DFT results

DFT (LDA) gives Sr3Tl6AsP5 (Cm) (remark: doubtful: it includes the strain energy of another functional's geometry) an enthalpy of mixing ΔH_mix from the R-3m end members SrTl2As2 and SrTl2P2 of 1.103 meV atom⁻¹.